Computed values

| Crystal | Symmetry | Method | Average partial charge on calcium by Bader partitioning [e] | Average partial charge on palladium by Bader partitioning [e] | Average partial charge on arsenic by Bader partitioning [e] | Average partial charge on phosphorus by Bader partitioning [e] |
|---|---|---|---|---|---|---|
| Pd₆Ca₂As₂P₃ | I4/mmm | r2SCAN | 1.43 | -0.17 | -0.35 | -0.39 |